Calculated properties

DFT (PBEsol) predicts that rhombohedral Ga7P3Sb4 (No. 160) has a ΔHf of -0.16 eV/atom. DFT (r2SCAN) predicts that TiNbCN (R3m) has a ΔHf of -1.25 eV/atom. PET-OMat-S (machine-learned potential) gives Zr4Si5P3 (Pm) a ΔHf of -0.74 eV/atom. PBE+D3(BJ) predicts that hexagonal ScIn2Bi2As (No. 187) has a ΔHf of -0.11 eV/atom. r2SCAN+rVV10 gives GaAl2N3 (P3m1) (P3m1 order with 33% unlike pairs) (remark: doubtful: it includes the strain energy of another functional's geometry) a ΔHf of -1.40 eV/atom. optB88-vdW predicts that monoclinic ZrWTe4 (No. 10) has a ΔHf of -0.33 eV/atom. DFT (PBEsol) gives tetragonal Hf2ZrTiS8 (No. 111) a ΔHf of -1.31 eV/atom. DFT (r2SCAN) predicts that tetragonal HfTi6N7 (No. 139) has a ΔHf of -1.97 eV/atom. WC gives rhombohedral MnFeTi2O6 (No. 146) (remark: doubtful: it includes the strain energy of another functional's geometry) a ΔHf of -2.30 eV/atom. PBE+U predicts that Ba2TmVO6 (Fm-3m) has a ΔHf of -3.24 eV/atom. DFT (PBEsol) predicts that tetragonal CoFePt6 (No. 139) has a ΔHf of -0.12 eV/atom. DFT (r2SCAN) gives WNb3STe7 (Pm) (remark: doubtful: it includes the strain energy of another functional's geometry) a ΔHf of -0.42 eV/atom. PBE+U gives monoclinic Tl4Fe3CoO8 (No. 3) a ΔHf of -1.17 eV/atom. SevenNet-l3i5 (machine-learned potential) gives Al3As2Sb (P3m1) a ΔHf of -0.36 eV/atom. DFT (PBEsol) predicts that trigonal NaLiS2 (No. 156) has a ΔHf of -0.88 eV/atom. DFT (PBEsol) gives Sr2WTeO8 (I-4) a ΔHf of -2.27 eV/atom.